[DFT-r2SCAN] Ta5Zr in Cmmm, at the lattice parameters of Ta5Nb: lowest zone-center optical phonon frequency (negative if imaginary) = 50.09 cm^-1
[LDA (VWN)] Fe2CoGe in P4/mmm: mean density of states in a window of roughly ±0.2 eV centred on E_F = 1.018 states/eV per atom, Fermi velocity averaged over the Fermi surface = 1.747 10⁵ m/s, spin polarisation in the vicinity of the Fermi level = -72.08 %, highest spin magnetic moment among all atomic sites = 2.272 μB
[OFR2] SnTaNbO6 in Cm: V/N = 14.4 Å3/atom
[SOGGA11] famatinite-type In3GaAs4: V/N = 27.3 Å3/atom
[DFT-PBEsol] W2Ni4Al3Ge3 in I4/mmm: mean density of states in a window of roughly ±0.4 eV centred on E_F = 0.530 states/eV per atom
[SevenNet-l3i5 (machine-learned potential)] K2CaCdBiSb in I2_12_12_1: formation enthalpy = -0.62 eV per atom
[DFT (LDA)] BaCuAlSi2 in I-4m2, +1.6% uniaxial strain along [001], other dimensions held: mean density of states in a window of roughly ±0.2 eV centred on E_F = 0.261 states/eV per atom, strain-induced change in total energy = 2.304 meV/atom, uniaxial tensile stress (negative in compression) = 2.073 GPa
[DFT-HSE06] half-Heusler ErPdSb: highest spin magnetic moment among all atomic sites = 3.020 μB
[PET-OMat-S (machine-learned potential)] La2ZnCd3 in P-6m2: shear sound speed (polycrystalline) = 1.672 km/s, Debye temperature from elastic wave velocities = 186.7 K
[DFT-r2SCAN] CsC2O2 in C2/m: formation enthalpy = -1.16 eV per atom
[vdW-DF3-opt1] KAlSbH in R3m: elastic modulus C13 = 10.63 GPa, elastic modulus C33 = 45.47 GPa, elastic modulus C44 = 11.54 GPa, Poisson's ratio (Hill) = 0.258, polycrystalline P-wave velocity = 4.076 km/s, shear sound speed (polycrystalline) = 2.328 km/s
[DFT-HSE06] Ta2TiAlN2 in P4/nmm: mean density of states in a window of roughly ±0.4 eV centred on E_F = 0.370 states/eV per atom